Computed values

[r2SCAN+rVV10] cubic HfO2(111) with a B2 TbMg(111) overlayer: closest atomic contact across the interface = 2.02 angstrom, interface dipole = 0.140 eV
[r2SCAN+rVV10] hexagonal Na3Sb(0001) with a fcc Au(100) overlayer, coincidence cell 3: closest atomic contact across the interface = 2.65 angstrom, interface dipole = 2.77 eV
[r2SCAN+rVV10] cubic SrCl2(111) with a tetragonal TaO2(100) overlayer: closest atomic contact across the interface = 2.42 angstrom, interface dipole = 0.913 eV
[r2SCAN+rVV10] rhombohedral NaInSe2(10-14) with a fcc Rh(110) overlayer: closest atomic contact across the interface = 2.40 angstrom, interface dipole = 0.420 eV
[r2SCAN+rVV10] orthorhombic RuGa2(001) with a bcc Li(111) overlayer, coincidence cell 2: closest atomic contact across the interface = 2.57 angstrom, interface dipole = -1.63 eV
[r2SCAN+rVV10] cubic CdS(110) with a hexagonal Cd(10-11) overlayer: closest atomic contact across the interface = 2.64 angstrom, interface dipole = -0.720 eV
[r2SCAN+rVV10] Im-3m W(110) on F-43m BP(110): closest atomic contact across the interface = 2.22 angstrom, interface dipole = -0.0893 eV
[r2SCAN+rVV10] fluorite CaF2(111) with a hexagonal ZnS(0001)A [4H polytype] overlayer: closest atomic contact across the interface = 2.04 angstrom, interface dipole = 0.946 eV
[r2SCAN+rVV10] rhombohedral Al2O3(01-12) with a cubic YB12(110) overlayer, coincidence cell 4: closest atomic contact across the interface = 1.47 angstrom, interface dipole = 2.50 eV
[r2SCAN+rVV10] cubic ScF3(100) with a fcc Cu(100) overlayer: closest atomic contact across the interface = 2.10 angstrom, interface dipole = -0.235 eV
[r2SCAN+rVV10] cubic Mg2Ge(110) with a cubic YPd3(110) overlayer, coincidence cell 3: closest atomic contact across the interface = 2.37 angstrom, interface dipole = 0.558 eV
[r2SCAN+rVV10] cubic Bi4Si3O12(100) with a cubic BP(100) overlayer: closest atomic contact across the interface = 1.42 angstrom
[r2SCAN+rVV10] tetragonal CdZnTe2(100) [zincblende (110)] with a CsCl-type ThTe(110) overlayer: closest atomic contact across the interface = 3.17 angstrom, interface dipole = -1.74 eV
[r2SCAN+rVV10] cubic Ge(100) with a fcc Cu(100) overlayer: closest atomic contact across the interface = 2.36 angstrom, interface dipole = 0.0779 eV
[r2SCAN+rVV10] tetragonal Th2N2Te(103) with a hexagonal Ti2AlC(0001) overlayer: closest atomic contact across the interface = 2.10 angstrom, interface dipole = 2.20 eV
[r2SCAN+rVV10] rock-salt KH(110) with a cubic Co2MnSi(110) overlayer, coincidence cell 4: closest atomic contact across the interface = 1.62 angstrom, interface dipole = 3.53 eV
[r2SCAN+rVV10] cubic Dy2O3(110) with a rhombohedral Pt2Te3(0001) overlayer: closest atomic contact across the interface = 2.94 angstrom, interface dipole = 0.604 eV
[r2SCAN+rVV10] tetragonal K2HgO2(001) with a tetragonal CuAl2(101) overlayer: closest atomic contact across the interface = 3.29 angstrom, interface dipole = 1.66 eV
[r2SCAN+rVV10] rhombohedral Cs2O(10-14) with a cubic CoAl2O4(100) overlayer: closest atomic contact across the interface = 1.69 angstrom
[r2SCAN+rVV10] rhombohedral YOF(0001) with a cubic ScAl3(111) overlayer: closest atomic contact across the interface = 2.16 angstrom, interface dipole = 1.11 eV
[r2SCAN+rVV10] cubic LaAlO3(100) with a fcc Pd(100) overlayer, coincidence cell 2: closest atomic contact across the interface = 2.12 angstrom, interface dipole = 1.82 eV
[r2SCAN+rVV10] cubic Si(100) with a trigonal AgScSe2(10-14) overlayer, coincidence cell 3: closest atomic contact across the interface = 2.42 angstrom
[r2SCAN+rVV10] Pnnm PtGe2(101) on P63/mmc InGaO3(10-10), fit 2: closest atomic contact across the interface = 1.86 angstrom, interface dipole = 0.269 eV
[r2SCAN+rVV10] Fm-3m Pt(111) on Pmn21 Cu3AsS4(010): closest atomic contact across the interface = 2.26 angstrom, interface dipole = 0.677 eV